DFT results

chalcopyrite MgSiP2, ε_[110] = -1%, uniaxial by r²SCAN -> strain averaged over the two transverse directions 0.365 %
Ba2TaSnO6 in P4/mmm, +0.75% uniaxial strain along [110] by r²SCAN -> strain averaged over the two transverse directions -0.213 %